DFT results

* interstitial Mn in amorphous HfO₂, ensemble mean over amorphous models, lowest-energy site in each: r2SCAN+rVV10 on r2SCAN geometries (remark: not checked against measurements; a learned potential made the glass; an electronic state is unsure; charge or spin leaves the guest in some cells) transition level above valence band (+2/+1) 3.19 eV